- alpha-gallium mononitride, Ir substitutional on Ga, charge +1, spin 1/2, about Cs symmetry, nucleus: Ir with 4 N at 1.97 to 2.00 Å, part of the defect and with the most spin: r2SCAN on HSE06 geometries atomic spin population (Voronoi partitioning) 0.547 electrons
- alpha-Al2O3 (R-3c), Ca on Al's site next to a vacancy of O, charge 0, spin 1/2, about C1 symmetry, nucleus: Al with 5 O at 1.83 to 1.96 Å, with the most spin: PBEsol on HSE06 geometries atomic spin population (Voronoi partitioning) 0.256 electrons
- BN (F-43m), Mn on B's site, charge -1, spin 5/2, about Td symmetry, nucleus: Mn with 4 N at 1.86 Å, part of the defect and with the most spin: HSE atomic spin population (Voronoi partitioning) 4.207 electrons, s-orbital spin population in the atom's PAW sphere 0.026 electrons, p-orbital spin population in the atom's PAW sphere 0.150 electrons, N_d↑ − N_d↓ in the atom's PAW sphere 3.973 electrons
- 3C-SiC (F-43m), Cu on Si's site, 3C polytype, charge -2, spin 1/2, about C1 symmetry, nucleus: C with 3 Si at 1.81 to 1.84 Å and 1 Cu at 2.01 Å, 2.01 Å from the atom with the most spin: r2SCAN on HSE06 geometries atomic spin population (Voronoi partitioning) 0.165 electrons
- monoclinic HfO2 (P21/c), Sr on Hf's site next to W on Hf's site, charge +1, spin 1/2, about C1 symmetry, nucleus: Hf with 7 O at 2.01 to 2.49 Å, 2.03 Å from the atom with the most spin: r2SCAN on HSE06 geometries (remark: this charge is never the stable one) atomic spin population (Voronoi partitioning) -0.014 electrons
- 2H-aluminium nitride, Ir substitutional on Al, charge +1, spin 1/2, about C1 symmetry, nucleus: Al with 4 N at 1.87 to 1.88 Å, 3.25 Å from the atom with the most spin: r2SCAN on HSE06 geometries atomic spin population (Voronoi partitioning) 0.016 electrons
- beta-trisilicon tetranitride (No. 176), pair made of a B substitutional on Si and a Mg substitutional on Si, charge 0, spin 1/2, about C1 symmetry, nucleus: Si with 4 N at 1.63 to 2.03 Å, 2.74 Å from the atom with the most spin: r2SCAN on HSE06 geometries atomic spin population (Voronoi partitioning) 0.024 electrons
- low quartz (silicon(IV) oxide), pair made of a Ga substitutional on Si and a Sn substitutional on Si, charge 0, spin 1/2, about C1 symmetry, nucleus: Sn with 4 O at 1.89 to 2.00 Å, part of the defect, 2.0 Å from the atom with the most spin: HSE atomic spin population (Voronoi partitioning) -0.007 electrons, s-orbital spin population in the atom's PAW sphere -0.008 electrons, p-orbital spin population in the atom's PAW sphere -0.013 electrons, N_d↑ − N_d↓ in the atom's PAW sphere 0.007 electrons, f component of the site's PAW-sphere spin magnetisation 0.004 electrons